C substituting for Sn in Si4Ge3Sn (C2) (1 in 6) was studied in DFT-r2SCAN, where its substitution energy equals 0.6 eV. Within DFT-PBEsol, Cs substituting for Ba in cubic perovskite BaNbO3 (Pm-3m) (1 in 8) (remark: doubtful) is found to have a substitution energy of 1.9 eV. Within vdW-DF2, a Fe-on-Ga substitution (FeGa) (3-fold site) in Sr6Ga5N (R-3c) (1 in 10) (remark: doubtful: it includes the strain energy of another functional's geometry) is found to have a substitution energy of 1.7 eV. Within DFT-r2SCAN, a Pd-on-Pt substitution (PdPt) (next to 8 Fe and 4 Pt) in Fe5Pt3 (Cmmm) (1 in 12) is found to have a substitution energy of 0.3 eV.